DFT results

crystal & space group & case & functional & remark & result \\
\hline
Ga$_4$Cu$_3$La$_2$Ge & P$\bar{4}$m2, no. 115 & neutral antisite germanium on the copper sublattice ($\mathrm{Ge_{Cu}}$) (4-fold site), 40-atom cell, from the pure elements & r²SCAN+SOC & doubtful: it includes the strain energy of another functional's geometry & ΔE$_f$ -0.08 eV \\
ScMo2Al2In2 & Imm2 & - & MS0 & - & volume 18.2 Å3/atom \\
fischesserite (AuAg$_3$Se$_2$) & - & lead dopant on a gold site ($\mathrm{Pb_{Au}}$), 1 in 4 & TPSS & doubtful: it includes the strain energy of another functional's geometry & substitution energy 0.92 eV \\
Sc2Zn3Al & P63/mmc & (10-10) surface, 4.5 Å film & MS-B86bl & doubtful: it includes the strain energy of another functional's geometry & specific surface energy 1.34 J/m2 \\
ZnFeTi$_4$(110) & P4/mmm, no. 123 & 6.2 Å film & DFT-PBEsol & - & vacuum work function 4.14 eV \\
InGaAl2NP3 & Cm & - & DFT (r2SCAN) & - & formation energy from the elements -0.43 eV per atom \\
OsPbBaO$_6$ & P312, no. 149 & neutral native lead interstitial ($\mathrm{Pb_{i}}$), 27-atom cell & mBJ & - & total spin magnetic moment of the cell 2 μ_B; maximum atom-resolved spin moment 0.608 μ_B \\
TiHf$_3$S$_8$ & P2, no. 3 & tin dopant on a hafnium site ($\mathrm{Sn_{Hf}}$) (site 2 of 3), 1 in 6 & DFT (r2SCAN) & - & substitution energy 4.24 eV \\
Cu$_{22}$Zn$_2$Zr$_3$Mg$_9$ & Cm, no. 8 & close pair & HISS & - & density of states within about 0.4 eV of the Fermi energy 0.318 states/eV per atom \\
Ti3InN & R-3m & Bi substituting for Ti, 1 in 21 & DFT (r2SCAN) & - & unit-cell parameter a 6.055 Å; unit-cell edge length c 7.302 Å; mean distance between the dopant and its 2 nearest neighbours 2.683 Å; atomic volume change ΔΩ/Ω$_0$ 2.999 % \\
Ti5TaSb2 & P-4m2 & - & DFT (r2SCAN) & - & density of states within about 0.4 eV of the Fermi energy 1.296 states/eV per atom \\
Fe$_2$ThGe$_2$(101) & I4/mmm, no. 139 & 11.3 Å film & hybrid DFT (HSE06) & - & density of states within about 0.2 eV of the Fermi energy 0.300 states/eV per atom; spin polarisation near the Fermi level 1.58 %; maximum atom-resolved spin moment 2.920 μ_B \\
In$_2$CaSr$_2$As$_4$ & P$\bar{1}$, no. 2 & - & DFT-PBEsol & - & theoretical HOMO-LUMO gap 0.052 eV \\
CdPb$_5$S$_6$(010) & C2/m, no. 12 & 12.3 Å film & DFT-PBEsol & - & ionization potential (IP) 4.62 eV \\
Ti3Zn2Ga & P4/mmm & - & DFT (r2SCAN) & - & unit-cell parameter a 2.814 Å; unit-cell edge length c 11.56 Å; crystal density 6.242 g/cm3; mean distance to the closest neighbouring atom 2.766 Å; minimum nearest-neighbour distance 2.762 Å \\
NiCo$_2$W$_3$Ti$_6$ & Cmmm, no. 65 & - & vdW-DF2 & doubtful: the cells may be in different spin or electronic states, so their differences needn't come from the stated change & volume 15.5 Å3/atom \\
Cu2Al3 & P-3m1 & Mg substituting for Al (11-fold site), 1 in 18 & PET-OMAD-S (machine-learned potential) & - & substitution energy -0.09 eV \\
VWZr$_2$C$_4$(11$\bar{2}$0) & R3m, no. 160 & 7.9 Å film & DFT-PBEsol & - & density of states within about 0.2 eV of the Fermi energy 0.405 states/eV per atom \\
tetragonal SrTiO3 & I4/mcm & V substituting for Sr, 1 in 8 & SCAN0 & doubtful: differences from other cells or methods may come from unequal k-meshes, smearings or other settings & maximum atom-resolved spin moment 2.694 μ_B \\
NiIrSi & F$\bar{4}$3m, no. 216 & antimony dopant on a silicon site ($\mathrm{Sb_{Si}}$), 1 in 8 & DFT (LDA) & - & density of states within about 0.4 eV of the Fermi energy 0.406 states/eV per atom \\
La5CoAu2 & Pbam & (010) surface, 12.4 Å film & hybrid DFT (HSE06) & doubtful: it includes the strain energy of another functional's geometry & specific surface energy 0.73 J/m2 \\
Sr$_2$Ca$_2$SbBiO(100) & I4mm, no. 107 & 7.1 Å film & DFT-PBEsol & - & vacuum work function 3.31 eV \\
AlIrMnNb & F$\bar{4}$3m, no. 216 & - & DFT (r2SCAN) & - & volume 14.1 Å3/atom \\
AgScAs$_2$ & P4/nmm, no. 129 & - & HSEsol & - & theoretical band gap E$_g$ 0.00 eV \\